DFT results

Within r2SCAN+rVV10, trigonal PaCdTlBr6 (P-31c) is found to have a V/N of 35.5 Å3/atom.

Within DFT (r2SCAN), MgHf2Ti3N6 (C2/m) is found to have a resistivity–mean free path product along the worst axis of 21.3 ×10⁻¹⁶ Ω m².